{"formula": "rutile (TiO2)", "case": "Al_Ti-H_i associate, charge 0, C1 symmetry, local vibrational mode: the highest of 2, mainly a stretch of O-H", "xc": "DFT (r2SCAN)", "remark": "the perfect host has unstable modes in r2SCAN", "anharmonic fundamental frequency in the independent-mode approximation [cm⁻¹]": 3355, "anharmonic v = 0 → 2 transition wavenumber [cm⁻¹]": 6496, "anharmonic fundamental frequency with H replaced by D [cm⁻¹]": 2481, "ν(H)/ν(D) (anharmonic)": 1.352, "anharmonic frequency shift relative to the harmonic value [%]": -5.5}
{"formula": "polar orthorhombic (Pca21) Hf0.5Zr0.5O2 with Al on 3.12% of the cation sites and H on 1.56% of the anion sites", "case": "stress-free, one quasi-random Zr16Hf15AlO63H cell", "xc": "DFT-PBEsol", "mean static dielectric constant at fixed strain": 24.1, "static relative permittivity ε_r along the long axis a at constant strain": 20.9, "b-axis static k value at fixed strain": 26.6, "ε_33^S (static, polar axis c)": 24.8}
{"formula": "amorphous In-Ga oxide (In:Ga = 1:1)", "case": "In atom (neighbours O at 2.00, 2.03, 2.06 and 2.09 Å; nearest metal Ga at 3.23 Å; 2.26 Å from the defect) at an O vacancy (charge +2; the missing O was bonded to 3 In and 1 Ga; nearest metals In at 2.3 Å, Ga at 2.4 Å, In at 2.6 Å, In at 2.8 Å and In at 3.8 Å)", "xc": "DFT (r2SCAN)", "remark": "such values missed their lab check, which had only other elements; a learned potential made the glass", "¹¹⁵In NQCC (C_Q) [MHz]": -241, "asymmetry parameter of the nuclear quadrupole interaction": 0.88}
{"formula": "ClF3 adsorbed on Si(111), with one Cl on each top Si atom", "case": "coverage 0.87 per nm², reacted: split into Cl (on Si), 2 × F (on Si) and SiFCl2 (with Cl2Si from the surface, unbound), 3 Cl-F bonds opened", "xc": "r2SCAN+rVV10", "remark": "not checked against measurements; other products may be lower", "energy of reactive adsorption from the gas phase, negative for exothermic adsorption [eV]": -9.09}
{"formula": "ZnSnO3 with an amorphous structure", "case": "reaction Sn-O + NH3 → Sn-NH2 + H-O of one molecule with one Sn-O bond, one representative site: d(Sn–O) = 2.04 Å, attacked Sn neighbors 6 O, leaving O neighbors 2 Sn + 1 Zn, ∠Sn–O–X = 127°, 128° from this bond", "xc": "transition-state theory on r2SCAN+rVV10", "remark": "not checked against measurements; a learned potential made the glass; other bonds change too; may be several orders of magnitude too high; the search is unsure in glasses with a metal; includes the molecule's move from another atom, where it may react more easily; rough, as the saddle's unstable mode wasn't resolved; a higher saddle may lie on the way; no tunnelling or back reaction", "decadic logarithm of the rate coefficient in s⁻¹ for a molecule in the site neighbouring the bond at 25 °C": -6.3}
{"formula": "bixbyite In2O3", "case": "point defect N_O, μ_tot(q = +5) = 0 μB, μ_tot(q = +4) = 1 μB", "xc": "hybrid DFT (HSE06)", "remark": "it has rearranged away from the named sites; an unsure charge correction; the same atoms are lower as another defect; such values missed their lab check", "structural relaxation energy of the q = +5 state from the atomic positions of the q = +4 state [eV]": 1.33, "Huang–Rhys factor in charge state +5, starting from the geometry of charge state +4": 42, "ħΩ (charge +5, +5/+4 configuration coordinate) [meV]": 28, "structural relaxation energy of the q = +4 state from the atomic positions of the q = +5 state [eV]": 1.43, "Huang–Rhys factor in charge state +4, starting from the geometry of charge state +5": 46, "ħΩ (charge +4, +5/+4 configuration coordinate) [meV]": 28}
{"formula": "monoclinic HfO2", "case": "Mg_Hf-V_O associate, O site with 3 Hf ligands, mean bond length 2.08 Å, net spin moment 1 μB when the charge is -1 and 0 μB when it is -2, metastable geometry at charge -2", "xc": "DFT (r2SCAN)", "remark": "such energies were too low in their lab check", "vertical excitation energy from the defect level to the CBM, initial charge state -2 [eV]": 1.22}
{"formula": "gaseous GaCl(NMe2)2", "case": "name: chlorobis(dimethylamido)gallium", "xc": "binary-encounter-Bethe (BEB) theory on Hartree-Fock orbitals with an ωB97M-V threshold", "remark": "this method missed its lab check", "maximum total electron-impact ionization cross section [Å²]": 20.8}